Calculated properties

coesite (silicon(IV) oxide) in C2/c, biaxially strained by -3% in the (001) plane
functional: MACE-MPA-0 (machine-learned potential)
strain energy: 14.72 meV/atom
mean in-plane normal stress in the tension-positive convention: -6.862 GPa

Au7Cu3 in C2, biaxially strained by -3% in the (100) plane
functional: SevenNet-l3i5 (machine-learned potential)
strain energy: 11.11 meV/atom
mean in-plane normal stress in the tension-positive convention: -3.341 GPa

Ge3C in P2/m, biaxially strained by +1.2% in the (001) plane
functional: SevenNet-l3i5 (machine-learned potential)
strain energy: 0.362 meV/atom
mean in-plane normal stress in the tension-positive convention: 0.274 GPa

Sc3GaN4 in R-3m, +2.25% uniaxial strain along [11-20]
functional: PET-OMat-S+D3(BJ) (machine-learned potential)
strain energy: 5.158 meV/atom
applied uniaxial stress (σ > 0 for tension): 6.707 GPa

NiPtF6 in R-3, biaxially strained by +0.75% in the (0001) plane
functional: PET-OMat-S (machine-learned potential)
strain energy: 0.196 meV/atom
mean in-plane normal stress in the tension-positive convention: 0.316 GPa

Cd3HgTe4 in Cm, +2% biaxial strain in the (100) plane
functional: DFT (PBEsol)
strain energy: 5.658 meV/atom
mean in-plane normal stress in the tension-positive convention: 1.372 GPa

CdZnSi2O6 in R3, +1.5% [1-100] uniaxial strain
functional: PET-OMAD-S (machine-learned potential)
strain energy: 1.871 meV/atom
applied uniaxial stress (σ > 0 for tension): 4.118 GPa

Cs2Sn2Cl3Br3 in P4mm, +0.8% biaxial strain in the (110) plane
functional: DFT (PBEsol)
remark: doubtful
strain energy: 0.364 meV/atom

La2FeAlO6 in R-3, +1% biaxial strain in the (0001) plane, other dimensions held
functional: MACE-MPA-0 (machine-learned potential)
strain energy: 2.994 meV/atom
mean in-plane normal stress in the tension-positive convention: 3.985 GPa

BaSrTi2O6 in P4/mmm, -0.5% uniaxial strain along [001]
functional: DFT (PBE)
strain energy: 0.237 meV/atom
applied uniaxial stress (σ > 0 for tension): -1.250 GPa

Li2RhAl in F-43m, +1.2% [110] uniaxial strain
functional: MACE-MPA-0 (machine-learned potential)
strain energy: 0.689 meV/atom
applied uniaxial stress (σ > 0 for tension): 1.368 GPa

NbVO5 in Pmn2_1, -2% [010] uniaxial strain
functional: DFT (PBE)
strain energy: 1.760 meV/atom
applied uniaxial stress (σ > 0 for tension): -1.930 GPa

Rb2FBr in P4/mbm, uniaxially strained by +1% along [100], zero transverse strain
functional: DFT (PBE)
strain energy: 0.260 meV/atom
applied uniaxial stress (σ > 0 for tension): 0.245 GPa

MgNi3O4 in R-3m, biaxially strained by +2.4% in the (11-20) plane, cell otherwise fixed
functional: PET-OMat-S (machine-learned potential)
strain energy: 14.02 meV/atom
mean in-plane normal stress in the tension-positive convention: 9.515 GPa

YScN2 in P4/mmm, uniaxially strained by +2% along [110], zero transverse strain
functional: DFT (PBEsol)
strain energy: 5.322 meV/atom
applied uniaxial stress (σ > 0 for tension): 6.571 GPa

ordered Hf0.25Zr0.75O2 in Amm2, biaxially strained by -1% in the (010) plane
functional: DFT (PBEsol)
strain energy: 2.427 meV/atom
mean in-plane normal stress in the tension-positive convention: -3.214 GPa

ordered Mg0.5Hg0.5F2 in Cmmm, biaxially strained by -1.6% in the (100) plane
functional: CHGNet 0.3.0 (machine-learned potential)
strain energy: 4.056 meV/atom
mean in-plane normal stress in the tension-positive convention: -2.715 GPa

MgZn2O3 in I-4m2, biaxially strained by +1.2% in the (001) plane
functional: vdW-DF-C09
strain energy: 0.643 meV/atom
mean in-plane normal stress in the tension-positive convention: 0.583 GPa

RuCo3Si8 in Cmmm, biaxially strained by -2.25% in the (001) plane, cell otherwise fixed
functional: MACE-MPA-0 (machine-learned potential)
strain energy: 18.00 meV/atom
mean in-plane normal stress in the tension-positive convention: -10.13 GPa

ordered Sn0.2Ge0.1Si0.7 in Imm2, shear strain of +3% between the [001] and [100] directions
functional: PET-MAD-S 1.6 (machine-learned potential)
strain energy: 3.267 meV/atom
shear stress component: 1.552 GPa

GeSi11 in P-4m2, biaxially strained by +3.6% in the (001) plane
functional: DFT (PBE)
strain energy: 25.52 meV/atom
mean in-plane normal stress in the tension-positive convention: 5.241 GPa

Li4NbO4 in I4/m, uniaxially strained by +1.5% along [100], zero transverse strain
functional: MACE-MPA-0 (machine-learned potential)
strain energy: 0.876 meV/atom
applied uniaxial stress (σ > 0 for tension): 1.663 GPa

Cs2SnBr2I4 in Imm2, -1.6% [001] uniaxial strain
functional: DFT (PBE)
strain energy: 0.406 meV/atom
applied uniaxial stress (σ > 0 for tension): -0.173 GPa

ordered InP0.5Sb0.5 in R-3m, biaxially strained by +2% in the (0001) plane
functional: PET-OMat-S (machine-learned potential)
strain energy: 2.544 meV/atom
mean in-plane normal stress in the tension-positive convention: 0.917 GPa